1. FeB-type HfSi: DFT-PBEsol θD^el 405.4 K
2. CaZrO₃ [Cmcm, no. 63]: HISS+SOC θD^el 557.9 K
3. Ca₂SiO₄ [P2₁/m, no. 11]: MACE-MPA-0 (machine-learned potential) θD^el 500.8 K
4. MoSi2-type Ti₂Pd: DFT-PBEsol θD^el 411.3 K